DFT results

amorphous In-Zn oxide (In:Zn = 1:5), Zn atom (bonded to 4 O; 2.92 Å from the defect) at an O vacancy (charge +2; the missing O was bonded to 2 In and 2 Zn; nearest metals Zn at 2.3 Å, Zn at 2.4 Å, In at 2.4 Å, In at 2.7 Å and Zn at 2.9 Å)
functional: HSE06 on r2SCAN geometries
remark: such values missed their lab check; a learned potential made the glass
electric quadrupole interaction constant C_Q(⁶⁷Zn): -16.1 MHz

amorphous Ga-Zn oxide (Ga:Zn = 1:2), Zn atom (bonded to 4 O; 3.80 Å from the defect) at an O vacancy (charge 0; the missing O was bonded to 1 Ga and 2 Zn; nearest metals Zn at 1.3 Å, Ga at 1.6 Å, Zn at 1.7 Å, Zn at 3.4 Å and Ga at 3.5 Å)
functional: LAK on r2SCAN geometries
remark: such values missed their lab check; a learned potential made the glass
electric quadrupole interaction constant C_Q(⁶⁷Zn): 24.2 MHz

gallium zinc oxide (amorphous, 1 Ga per 1 Zn), Zn atom (neighbours O at 1.93, 1.93 and 2.06 Å; H at 1.74 Å; nearest metal Zn at 2.76 Å; 1.74 Å from the defect) at interstitial H (charge -1; as H on metal; nearest metals Zn at 1.7 Å, Zn at 1.8 Å, Zn at 2.3 Å, Zn at 2.4 Å and Zn at 2.7 Å)
functional: HSE06 on r2SCAN geometries
remark: such values missed their lab check; a learned potential made the glass; usually not the lowest form at this charge; includes a lasting rearrangement of the glass
electric quadrupole interaction constant C_Q(⁶⁷Zn): -26.3 MHz
quadrupolar asymmetry parameter η_Q: 0.41

amorphous Ga-Zn oxide (Ga:Zn = 1:5), Zn atom (bonded to 5 O at 1.94 to 2.35 Å), defect-free, quenched sample 4
functional: r2SCAN
remark: such values missed their lab check; a learned potential made the glass
electric quadrupole interaction constant C_Q(⁶⁷Zn): 18.1 MHz
quadrupolar asymmetry parameter η_Q: 0.73

amorphous In-Zn oxide (In:Zn = 1:2), Zn atom (bonded to 4 O; 2.81 Å from the defect) at an O vacancy holding two H (charge +2; as one H on metal and a hydroxyl; the missing O was bonded to 2 In and 1 Zn; nearest metals Zn at 1.9 Å, In at 2.0 Å, In at 2.0 Å, In at 3.2 Å and Zn at 3.9 Å)
functional: r2SCAN
remark: such values missed their lab check; a learned potential made the glass
electric quadrupole interaction constant C_Q(⁶⁷Zn): 24.5 MHz
quadrupolar asymmetry parameter η_Q: 0.61

amorphous In-Zn oxide (In:Zn = 1:3), Zn atom (bonded to 4 O; 3.54 Å from the defect) at interstitial H (charge +1; as a hydroxyl; nearest metals Zn at 2.4 Å, In at 2.5 Å, Zn at 2.5 Å, In at 2.6 Å and Zn at 3.0 Å)
functional: HSE06 on r2SCAN geometries
remark: such values missed their lab check; a learned potential made the glass
electric quadrupole interaction constant C_Q(⁶⁷Zn): 36.8 MHz

gallium zinc oxide (amorphous, 2 Ga per 1 Zn), Zn atom (bonded to 4 O; 3.46 Å from the defect) at an O vacancy holding one H (charge +1; as H on metal; the missing O was bonded to 3 Ga; nearest metals Ga at 1.6 Å, Ga at 2.7 Å, Ga at 3.2 Å, Ga at 3.4 Å and Zn at 3.4 Å)
functional: LAK on r2SCAN geometries
remark: such values missed their lab check; a learned potential made the glass
electric quadrupole interaction constant C_Q(⁶⁷Zn): 33.9 MHz

amorphous InGaZnO4 (cooled at 3 K/ps), Zn atom (bonded to 4 O; 3.70 Å from the defect) at an O vacancy (charge +2; the missing O was bonded to 2 In, 1 Ga and 1 Zn; nearest metals Zn at 2.3 Å, Ga at 2.3 Å, In at 2.4 Å, In at 2.4 Å and Zn at 3.7 Å)
functional: LAK on r2SCAN geometries
remark: such values missed their lab check; a learned potential made the glass
electric quadrupole interaction constant C_Q(⁶⁷Zn): 29.1 MHz